We ran RPBE + a Boltzmann size-effect model on Zr₄Al₃ [P6/mmm, no. 191] (grain-boundary-free, perfectly rough surfaces (p = 0), orientationally averaged) (remark: not checked against measurements; its bulk resistivity comes from a calculation that missed its lab check) and found that its thin-film resistivity at 295 K and 5 nm thickness is 48.1 μΩ-cm, its thin-film resistivity at 295 K and 10 nm thickness is 38.0 μΩ-cm, its thin-film resistivity at 295 K and 20 nm thickness is 32.9 μΩ-cm and its thin-film resistivity at 295 K and 50 nm thickness is 30.0 μΩ-cm.
We ran PBEsol + a Boltzmann size-effect model on cubic Laves phase Al2Lu [Fd-3m] (averaged over orientations, single crystal with fully diffuse surfaces) (remark: not checked against measurements; its bulk resistivity comes from a calculation that missed its lab check) and found that its thin-film resistivity at 295 K and 5 nm thickness is 38.9 μΩ-cm, its thin-film resistivity at 295 K and 10 nm thickness is 31.5 μΩ-cm, its thin-film resistivity at 295 K and 20 nm thickness is 27.7 μΩ-cm and its thin-film resistivity at 295 K and 50 nm thickness is 25.6 μΩ-cm.
When Ti2Rh [I4/mmm] ((110) top surface, current along [1-10], single crystal with fully diffuse surfaces) is calculated with r2SCAN + a Boltzmann size-effect model (remark: not checked against measurements; its bulk resistivity comes from a calculation that missed its lab check), the thin-film resistivity at 295 K and 5 nm thickness is 13.8 μΩ-cm, the thin-film resistivity at 295 K and 10 nm thickness is 11.3 μΩ-cm and the thin-film resistivity at 295 K and 20 nm thickness is 9.85 μΩ-cm.
When Pd₅AgP [P4/mmm, no. 123] ((110) surface orientation, [11̄0] transport direction, no grain boundaries, purely diffuse surface scattering) is calculated with r2SCAN + a Boltzmann size-effect model (remark: not checked against measurements; its bulk resistivity comes from a calculation that missed its lab check), the thin-film resistivity at 295 K and 5 nm thickness is 25.3 μΩ-cm, the thin-film resistivity at 295 K and 10 nm thickness is 17.3 μΩ-cm and the thin-film resistivity at 295 K and 20 nm thickness is 13.0 μΩ-cm.
We ran r2SCAN + a Boltzmann size-effect model on CsCl-type RhZn ((111) surface orientation, [101̄] transport direction, no grain boundaries, purely diffuse surface scattering) (remark: not checked against measurements; its bulk resistivity comes from a calculation that missed its lab check) and found that its thin-film resistivity at 295 K and 5 nm thickness is 10.6 μΩ-cm, its thin-film resistivity at 295 K and 10 nm thickness is 7.71 μΩ-cm and its thin-film resistivity at 295 K and 20 nm thickness is 6.08 μΩ-cm.
We ran PBEsol + a Boltzmann size-effect model on YNi₂Ge₂ [I4/mmm, no. 139] (grain-boundary-free, perfectly rough surfaces (p = 0), orientationally averaged) (remark: not checked against measurements; its bulk resistivity comes from a calculation that missed its lab check) and found that its thin-film resistivity at 295 K and 5 nm thickness is 36.8 μΩ-cm, its thin-film resistivity at 295 K and 10 nm thickness is 30.6 μΩ-cm, its thin-film resistivity at 295 K and 20 nm thickness is 27.4 μΩ-cm and its thin-film resistivity at 295 K and 50 nm thickness is 25.5 μΩ-cm.
When hexagonal pentatitanium trisilicide ((101̄0) surface orientation, [0001] transport direction, no grain boundaries, purely diffuse surface scattering) is calculated with r2SCAN + a Boltzmann size-effect model (remark: not checked against measurements; its bulk resistivity comes from a calculation that missed its lab check), the thin-film resistivity at 295 K and 5 nm thickness is 37.1 μΩ-cm, the thin-film resistivity at 295 K and 10 nm thickness is 33.7 μΩ-cm and the thin-film resistivity at 295 K and 20 nm thickness is 32.0 μΩ-cm.
When beta′-AgZn [Pm3̄m, no. 221] ((110) single crystal, in-plane transport perpendicular to [001], fully diffuse surface scattering (p = 0)) is calculated with r2SCAN + a Boltzmann size-effect model (remark: not checked against measurements; its bulk resistivity comes from a calculation that missed its lab check), the thin-film resistivity at 295 K and 5 nm thickness is 11.9 μΩ-cm, the thin-film resistivity at 295 K and 10 nm thickness is 8.94 μΩ-cm and the thin-film resistivity at 295 K and 20 nm thickness is 7.19 μΩ-cm.
We ran r2SCAN + a Boltzmann size-effect model on tin monophosphide (SnP) [I4mm, no. 107] (grain-boundary-free, perfectly rough surfaces (p = 0), orientationally averaged) (remark: not checked against measurements; its bulk resistivity comes from a calculation that missed its lab check) and found that its thin-film resistivity at 295 K and 5 nm thickness is 54.8 μΩ-cm, its thin-film resistivity at 295 K and 10 nm thickness is 38.6 μΩ-cm, its thin-film resistivity at 295 K and 20 nm thickness is 29.7 μΩ-cm and its thin-film resistivity at 295 K and 50 nm thickness is 24.2 μΩ-cm.
When NbRh3 [P63/mmc] ((11-20) top surface, current along [0001], single crystal with fully diffuse surfaces) is calculated with r2SCAN + a Boltzmann size-effect model (remark: not checked against measurements; its bulk resistivity comes from a calculation that missed its lab check), the thin-film resistivity at 295 K and 5 nm thickness is 15.0 μΩ-cm, the thin-film resistivity at 295 K and 10 nm thickness is 12.8 μΩ-cm and the thin-film resistivity at 295 K and 20 nm thickness is 11.6 μΩ-cm.
When TiNi2Cu [Pmmn] ((101) top surface, current along [010], single crystal with fully diffuse surfaces, with the a axis shorter than b) is calculated with r2SCAN + a Boltzmann size-effect model (remark: not checked against measurements; its bulk resistivity comes from a calculation that missed its lab check), the thin-film resistivity at 295 K and 5 nm thickness is 24.0 μΩ-cm, the thin-film resistivity at 295 K and 10 nm thickness is 18.2 μΩ-cm and the thin-film resistivity at 295 K and 20 nm thickness is 15.2 μΩ-cm.
We ran r2SCAN + a Boltzmann size-effect model on yuanjiangite (AuSn) ((101̄1) single crystal, in-plane transport perpendicular to [1̄21̄0], fully diffuse surface scattering (p = 0)) (remark: not checked against measurements; its bulk resistivity comes from a calculation that missed its lab check) and found that its thin-film resistivity at 295 K and 5 nm thickness is 23.2 μΩ-cm, its thin-film resistivity at 295 K and 10 nm thickness is 17.8 μΩ-cm and its thin-film resistivity at 295 K and 20 nm thickness is 15.1 μΩ-cm.
We ran r2SCAN + a Boltzmann size-effect model on epsilon-Cu3Sn [Pmmn] ((100) top surface, current in that plane and perpendicular to [001], single crystal with fully diffuse surfaces, with the a axis shorter than b) (remark: not checked against measurements; its bulk resistivity comes from a calculation that missed its lab check) and found that its thin-film resistivity at 295 K and 5 nm thickness is 12.8 μΩ-cm, its thin-film resistivity at 295 K and 10 nm thickness is 9.85 μΩ-cm and its thin-film resistivity at 295 K and 20 nm thickness is 8.14 μΩ-cm.
When fcc calcium metal [Fm3̄m, no. 225] ((110) surface orientation, [11̄0] transport direction, no grain boundaries, purely diffuse surface scattering) is calculated with r2SCAN + a Boltzmann size-effect model, the thin-film resistivity at 295 K and 5 nm thickness is 14.5 μΩ-cm, the thin-film resistivity at 295 K and 10 nm thickness is 10.5 μΩ-cm and the thin-film resistivity at 295 K and 20 nm thickness is 8.30 μΩ-cm.
When theta-copper dialuminide ((001) single crystal, in-plane transport perpendicular to [100], fully diffuse surface scattering (p = 0)) is calculated with r2SCAN + a Boltzmann size-effect model (remark: not checked against measurements; its bulk resistivity comes from a calculation that missed its lab check), the thin-film resistivity at 295 K and 5 nm thickness is 18.9 μΩ-cm, the thin-film resistivity at 295 K and 10 nm thickness is 12.1 μΩ-cm and the thin-film resistivity at 295 K and 20 nm thickness is 8.57 μΩ-cm.
When AlB2-type VB2 [P6/mmm] (averaged over orientations, single crystal with fully diffuse surfaces) is calculated with r2SCAN + a Boltzmann size-effect model (remark: not checked against measurements; its bulk resistivity comes from a calculation that missed its lab check), the thin-film resistivity at 295 K and 5 nm thickness is 15.0 μΩ-cm, the thin-film resistivity at 295 K and 10 nm thickness is 11.6 μΩ-cm, the thin-film resistivity at 295 K and 20 nm thickness is 9.74 μΩ-cm and the thin-film resistivity at 295 K and 50 nm thickness is 8.68 μΩ-cm.
When L21 ScNi₂Ga (grain-boundary-free, perfectly rough surfaces (p = 0), orientationally averaged) is calculated with r2SCAN + a Boltzmann size-effect model (remark: not checked against measurements; its bulk resistivity comes from a calculation that missed its lab check), the thin-film resistivity at 295 K and 5 nm thickness is 31.4 μΩ-cm, the thin-film resistivity at 295 K and 10 nm thickness is 26.3 μΩ-cm, the thin-film resistivity at 295 K and 20 nm thickness is 23.9 μΩ-cm and the thin-film resistivity at 295 K and 50 nm thickness is 22.5 μΩ-cm.
When Li₂AgIn [F4̄3m, no. 216] ((111) single crystal, in-plane transport perpendicular to [101̄], fully diffuse surface scattering (p = 0)) is calculated with r2SCAN + a Boltzmann size-effect model (remark: not checked against measurements; its bulk resistivity comes from a calculation that missed its lab check), the thin-film resistivity at 295 K and 5 nm thickness is 17.7 μΩ-cm, the thin-film resistivity at 295 K and 10 nm thickness is 12.8 μΩ-cm and the thin-film resistivity at 295 K and 20 nm thickness is 10.2 μΩ-cm.
We ran r2SCAN + a Boltzmann size-effect model on calcium nickel nitride (CaNiN) [P4₂/mmc, no. 131] ((001) single crystal, in-plane transport perpendicular to [100], fully diffuse surface scattering (p = 0)) (remark: not checked against measurements; its bulk resistivity comes from a calculation that missed its lab check) and found that its thin-film resistivity at 295 K and 5 nm thickness is 3.61 μΩ-cm, its thin-film resistivity at 295 K and 10 nm thickness is 3.18 μΩ-cm and its thin-film resistivity at 295 K and 20 nm thickness is 2.94 μΩ-cm.
We ran r2SCAN + a Boltzmann size-effect model on alpha-MoSi2 [I4/mmm] ((110) top surface, current in that plane and perpendicular to [1-11], single crystal with fully diffuse surfaces) (remark: not checked against measurements; its bulk resistivity comes from a calculation that missed its lab check) and found that its thin-film resistivity at 295 K and 5 nm thickness is 61.0 μΩ-cm, its thin-film resistivity at 295 K and 10 nm thickness is 40.9 μΩ-cm and its thin-film resistivity at 295 K and 20 nm thickness is 29.4 μΩ-cm.
When L12 YIn₃ ((110) single crystal, in-plane transport perpendicular to [001], fully diffuse surface scattering (p = 0)) is calculated with r2SCAN + a Boltzmann size-effect model (remark: not checked against measurements; its bulk resistivity comes from a calculation that missed its lab check), the thin-film resistivity at 295 K and 5 nm thickness is 23.2 μΩ-cm, the thin-film resistivity at 295 K and 10 nm thickness is 18.4 μΩ-cm and the thin-film resistivity at 295 K and 20 nm thickness is 15.8 μΩ-cm.
When L12 TaRh₃ [Pm3̄m, no. 221] ((110) single crystal, in-plane transport perpendicular to [001], fully diffuse surface scattering (p = 0)) is calculated with r2SCAN + a Boltzmann size-effect model (remark: not checked against measurements; its bulk resistivity comes from a calculation that missed its lab check), the thin-film resistivity at 295 K and 5 nm thickness is 17.1 μΩ-cm, the thin-film resistivity at 295 K and 10 nm thickness is 13.2 μΩ-cm and the thin-film resistivity at 295 K and 20 nm thickness is 10.9 μΩ-cm.
We ran r2SCAN + a Boltzmann size-effect model on Ni₃Sn [Pmmn, no. 59] ((101)-oriented top face, current lying in the (101) plane and normal to [010], single-crystalline, specularity p = 0, a axis shorter than b) (remark: not checked against measurements; its bulk resistivity comes from a calculation that missed its lab check) and found that its thin-film resistivity at 295 K and 5 nm thickness is 17.8 μΩ-cm, its thin-film resistivity at 295 K and 10 nm thickness is 12.7 μΩ-cm and its thin-film resistivity at 295 K and 20 nm thickness is 9.91 μΩ-cm.
When WRh₃ [P6₃/mmc, no. 194] (grain-boundary-free, perfectly rough surfaces (p = 0), orientationally averaged) is calculated with r2SCAN + spin-orbit coupling + a Boltzmann size-effect model (remark: not checked against measurements; its bulk resistivity comes from a calculation that missed its lab check), the thin-film resistivity at 295 K and 5 nm thickness is 35.0 μΩ-cm, the thin-film resistivity at 295 K and 10 nm thickness is 29.0 μΩ-cm, the thin-film resistivity at 295 K and 20 nm thickness is 25.8 μΩ-cm and the thin-film resistivity at 295 K and 50 nm thickness is 23.9 μΩ-cm.
We ran r2SCAN + a Boltzmann size-effect model on ZrAu3 [Pmmn] ((100) top surface, current in that plane and perpendicular to [001], single crystal with fully diffuse surfaces, with the a axis shorter than b) (remark: not checked against measurements; its bulk resistivity comes from a calculation that missed its lab check) and found that its thin-film resistivity at 295 K and 5 nm thickness is 30.2 μΩ-cm, its thin-film resistivity at 295 K and 10 nm thickness is 25.1 μΩ-cm and its thin-film resistivity at 295 K and 20 nm thickness is 22.4 μΩ-cm.
When hcp zinc metal ((101̄0) single crystal, in-plane transport perpendicular to [1̄21̄0], fully diffuse surface scattering (p = 0)) is calculated with r2SCAN + a Boltzmann size-effect model, the thin-film resistivity at 295 K and 5 nm thickness is 13.3 μΩ-cm, the thin-film resistivity at 295 K and 10 nm thickness is 10.7 μΩ-cm and the thin-film resistivity at 295 K and 20 nm thickness is 9.18 μΩ-cm.
We ran r2SCAN + a Boltzmann size-effect model on NiAs-type platinum monobismuthide ((112̄0) single crystal, in-plane transport perpendicular to [0001], fully diffuse surface scattering (p = 0)) (remark: not checked against measurements; its bulk resistivity comes from a calculation that missed its lab check) and found that its thin-film resistivity at 295 K and 5 nm thickness is 19.8 μΩ-cm, its thin-film resistivity at 295 K and 10 nm thickness is 15.1 μΩ-cm and its thin-film resistivity at 295 K and 20 nm thickness is 12.6 μΩ-cm.
When RhB [P63/mmc] ((0001) top surface, current in that plane and perpendicular to [11-20], single crystal with fully diffuse surfaces) is calculated with r2SCAN + a Boltzmann size-effect model (remark: not checked against measurements; its bulk resistivity comes from a calculation that missed its lab check), the thin-film resistivity at 295 K and 5 nm thickness is 24.5 μΩ-cm, the thin-film resistivity at 295 K and 10 nm thickness is 17.5 μΩ-cm and the thin-film resistivity at 295 K and 20 nm thickness is 13.4 μΩ-cm.
We ran r2SCAN + a Boltzmann size-effect model on niobium tin carbide MAX phase [P6₃/mmc, no. 194] ((101̄1) single crystal, in-plane transport perpendicular to [1̄21̄0], fully diffuse surface scattering (p = 0)) (remark: not checked against measurements; its bulk resistivity comes from a calculation that missed its lab check) and found that its thin-film resistivity at 295 K and 5 nm thickness is 48.7 μΩ-cm, its thin-film resistivity at 295 K and 10 nm thickness is 39.2 μΩ-cm and its thin-film resistivity at 295 K and 20 nm thickness is 34.2 μΩ-cm.
When CaCu2Ge2 [I4/mmm] ((001) top surface, current along [100], single crystal with fully diffuse surfaces) is calculated with r2SCAN + a Boltzmann size-effect model (remark: not checked against measurements; its bulk resistivity comes from a calculation that missed its lab check), the thin-film resistivity at 295 K and 5 nm thickness is 24.3 μΩ-cm, the thin-film resistivity at 295 K and 10 nm thickness is 18.7 μΩ-cm and the thin-film resistivity at 295 K and 20 nm thickness is 15.3 μΩ-cm.
We ran r2SCAN + a Boltzmann size-effect model on CsCl-type ScRu ((111) single crystal, in-plane transport perpendicular to [101̄], fully diffuse surface scattering (p = 0)) (remark: not checked against measurements; its bulk resistivity comes from a calculation that missed its lab check) and found that its thin-film resistivity at 295 K and 5 nm thickness is 15.8 μΩ-cm, its thin-film resistivity at 295 K and 10 nm thickness is 11.3 μΩ-cm and its thin-film resistivity at 295 K and 20 nm thickness is 8.86 μΩ-cm.
We ran r2SCAN + a Boltzmann size-effect model on YNi₂Si₂ [I4/mmm, no. 139] ((001) surface orientation, [100] transport direction, no grain boundaries, purely diffuse surface scattering) (remark: not checked against measurements; its bulk resistivity comes from a calculation that missed its lab check) and found that its thin-film resistivity at 295 K and 5 nm thickness is 32.7 μΩ-cm, its thin-film resistivity at 295 K and 10 nm thickness is 27.3 μΩ-cm and its thin-film resistivity at 295 K and 20 nm thickness is 24.2 μΩ-cm.